DFT results

## Sr₃ZrTi₂O₉ (P3̄m1, trigonal), +3% uniaxial deformation along [0001], cell otherwise fixed
SevenNet-0 (machine-learned potential) results
strain energy Es: 8.392 meV atom⁻¹
axial stress under uniaxial loading (tensile positive): 6.669 GPa

## MnFeCo₆ (P4/mmm, tetragonal)
PBEsol results
remark: doubtful
density of states within about 0.2 eV of the Fermi energy: 1.464 states/eV per atom
spin polarization near EF: -17.56 %
maximum local spin moment: 2.553 μ_B